DFT results

formula; space group; system; method; result
Al1 Li1 Te2(110) slab; I-42d, No. 122; 15.7 Å film; TASK; conduction band minimum below the vacuum level 2.80 eV
Br4 Cr1 Cs2 Hg2; I4/mmm, No. 139; cadmium atom occupying a mercury lattice site (Cd_Hg), 1 in 8; PBEsol; "total magnetization of the cell 16 Bohr magnetons; maximum local spin moment 3.470 Bohr magnetons"